According to LAK on r2SCAN geometries, an O atom (bonded to 3 In and 1 Ga at 1.83 to 2.57 Å) in amorphous oxide with a metal composition of In:Ga:Zn = 3:2:1 (non-defective cell, melt-quench realization 8) (remark: such values missed their lab check; a learned potential made the glass; the sign means little, as η is near 1) has a quadrupole coupling C_Q of ¹⁷O of -1.83 MHz. At the DFT-PBEsol level, wurtzite MgO alloyed with Zn, 8 Zn for Mg in 16 formula units (single SQS, relaxed to zero stress) (remark: not checked against measurements; the wurtzite cell's phonons weren't tested) shows an energy relative to the rock-salt phase of 5.6 meV per formula unit. According to DFT (r2SCAN), Co_La in A-type lanthanum oxide (total spin moment of 3 μB in the -1 charge state and 2 μB in the -2 charge state, with a metastable structure in the -2 charge state) (remark: it has rearranged away from the named sites; the carrier changes its orbital on the way; a real capture probably passes through an excited state; one vibration describes it poorly; the host also self-traps holes; such barriers missed their lab check, and real ones can be far lower) has a classical capture barrier from the configuration-coordinate curves (hole capture at charge -2) of 1.41 eV. At the BEEF-vdW on rev-vdW-DF2 geometries level, an ordered monolayer of the alcohol C12H26O (R-OH → RO* + ½ H2, R = dodecyl) on clean Ag(111) single-crystal surface (molecules packed at 5.56 per nm², 2 to a cell) (remark: this kind of calculation missed its lab check; such changes were mostly too negative) shows a change in work function on coating of -0.52 eV. According to RPBE on rescaled rev-vdW-DF2 geometries, a single Ti-for-Co substitution in the surface plane of CoSi2(110) with mixed Co/Si termination (remark: the same calculation in rev-vdW-DF2 missed its lab check on pure metals; reference state: metastable, as the impurity lies lower away from the site) has a segregation energy (from the like site 3.8 Å deep, negative if this site is favored) of -1.51 eV. At the PBEsol + Landauer transport level, (101)-twinned MnP-type NiSi with Si replaced by Mn at the twin boundary (GB solute coverage = 0.99 atoms nm⁻²) (remark: the same calculation in r2SCAN missed its lab check on pure metals' clean boundaries; a lower structure may exist; what a magnetic solute adds depends strongly on the functional; may not be converged) shows a specific resistance of one spin channel alone (spin up) of 4.02 fΩ m² and a specific resistance of one spin channel alone (spin down) of 4.15 fΩ m². At the rev-vdW-DF2 level, the loss of one F atom from adsorbed CH3F to the Pt(111) surface, leaving CH3* and F* shows a C-F distance in the transition state (breaking bond) of 1.97 Å, a magnitude of the transition state's imaginary frequency (rigid slab) of 592 cm-1, a net Bader charge on the adsorbate in the transition state of -0.18 e and a zero-point correction to the forward barrier of -0.11 eV. At the DFT (r2SCAN) level, an extra Mo atom in borophosphosilicate glass with three B and two P to 14 Si (charge +3, mean over cells' lowest sites) (remark: this method missed its lab check; the glass is a bond-switching model) shows a distance from Mo to its nearest atom of 2.03 Å. According to LAK on r2SCAN geometries, an In atom (bonded to 5 O; to 4 O without the defect; 2.58 Å from the defect) at interstitial H (charge -1; as a hydroxyl; nearest metals Zn at 2.5 Å, In at 2.6 Å, In at 2.9 Å, In at 2.9 Å and In at 3.0 Å) in amorphous oxide of In and Zn in the atomic ratio 5:1 (remark: such values missed their lab check, which had only other elements; a learned potential made the glass; it may ionize in a larger cell; metals trap two of the electrons, and in HSE06 such forms are almost never as stable as charge +1) has a quadrupole coupling C_Q of ¹¹⁵In of 80 MHz. According to r2SCAN+rVV10, rock salt Zn0.67Mg0.33O with S on 4.17% of the anion sites (σ = 0, single SQS configuration, Zn32Mg16O46S2) has an effective coordination number of Zn of 5.8, a mean bond length of Zn of 2.139 Å, an effective coordination number of Mg of 6.0, a mean bond length of Mg of 2.111 Å, an effective coordination number of O of 5.9 and a mean bond length of O of 2.124 Å. At the transition-state theory on RPBE with r2SCAN+rVV10's prefactor level, a single adsorbed gold atom on (111)-oriented aluminum strained 3% in biaxial tension (remark: not checked against measurements; the prefactor is assumed, and may be tenfold off) shows a rate per path of exchange with a surface atom (25 °C) of 2.5e+06 s⁻¹, a rate per path of exchange with a surface atom (100 °C) of 3.6e+07 s⁻¹, a rate per path of exchange with a surface atom (250 °C) of 7.6e+08 s⁻¹ and a rate per path of exchange with a surface atom (400 °C) of 4.2e+09 s⁻¹. According to harmonic transition-state theory on rev-vdW-DF2, the reaction Ru(Me-amd)2(CO)2* → Ru(CH3NC(CH3)NCH2)(Me-amd)(CO)2* + H* on Ru(0001) precovered with 12.6 Si per nm² (1.59 nm² cell, Me-amd: N,N'-dimethylacetamidinate) (remark: this method missed its lab check on clean surfaces' barriers; the surface itself rearranges; an adsorbed state may be short-lived; the layer has a lower arrangement that the search missed; the search may have missed a lower arrangement of the layer) has a log10 of the forward rate constant in s⁻¹ (200 °C) of 7.2, a log10 of the forward rate constant in s⁻¹ (300 °C) of 8.0 and a log10 of the forward rate constant in s⁻¹ (400 °C) of 8.6.